Formula; Space group; Theory; Alloy formation enthalpy from the R-3m parent compounds GaSnTe and AlSnTe [meV atom⁻¹]
AlGaSn2Te2; P2/m; HSE06+D3(BJ); -1.928